Within HSE06+SOC, holes in C14H24Ag2F4O4S4 (P-1) is found to have a Seebeck coefficient at 300 K (doping 1e+18 per cm³) of 662 μV/K, a Seebeck coefficient at 300 K (doping 1e+19 per cm³) of 464 μV/K, a Seebeck coefficient at 300 K (doping 1e+20 per cm³) of 266 μV/K and a Seebeck coefficient at 300 K (doping 1e+21 per cm³) of 70 μV/K.
Within r2SCAN, NbCu3Se3S (R3m, No. 160) (remark: without LO-TO splitting) is found to have a highest zone-center phonon of 416 cm⁻¹.